Calculated properties

transition-state theory on r²SCAN+rVV10 predicts that the reaction [C4H9S]* + LaCp3 → C5H5* + [C4H9S]La(C5H5)2 (LaCp3 = tris(cyclopentadienyl)lanthanum) at a full inhibitor layer of butanethiol (bound by BuSH + OH* → C4H9S* + H2O; 3.3 per nm²), less one molecule per cell, on amorphous HfO2 with 6.7 OH per nm² (1.19 nm² cell, gas at 10 Pa) (remark: not checked against measurements; no saddle was found; one patch of a glass that a learned potential made; the products lie above the transition state; with estimated vibrations) has a log10 of the site-normalised net rate (s⁻¹) at 150 °C, parallel reactions not considered of -20.6, a log10 of the site-normalised net rate (s⁻¹) at 250 °C, parallel reactions not considered of -13.7 and a log10 of the site-normalised net rate (s⁻¹) at 350 °C, parallel reactions not considered of -10.6.